First-principles data

| Compound | Symmetry | Case | Theory | Remark | Result |
|---|---|---|---|---|---|
| HfVN2 | #187 | (0001) plane strained biaxially by +2.4%, remaining dimensions unchanged | r2SCAN | - | electronic DOS in a window of about ±0.2 eV centered on the Fermi energy 0.551 states/eV per atom; average Fermi velocity 2.981 10⁵ m/s; ΔE vs. the undeformed cell 22.94 meV per atom; average in-plane stress (tensile positive) 14.73 GPa |
| IrPtO4 | #164 | (0001) in-plane biaxial strain of -0.8% | LDA | - | electronic DOS in a window of about ±0.2 eV centered on the Fermi energy 0.437 states/eV per atom |
| HfW2MoN4 | #187 | +1.5% axial strain along [0001] at fixed cross-section | PBEsol | - | nearest-neighbor distance averaged over all atoms 2.179 Å; shortest Hf–neighbor distance in the first coordination shell 2.287 Å; distance from Hf to its farthest first-shell neighbor 2.287 Å |
| SrMgMn2O5 | #47 | - | PBEsol | not the ground state | crystallographic density Dx 4.861 g/cm^3; nearest-neighbor distance averaged over all atoms 2.015 Å; length of lattice vector a 3.594 Å; b 5.348 Å; unit-cell edge length c 5.363 Å; average distance from the Mg site to its 10 nearest neighbors 2.588 Å |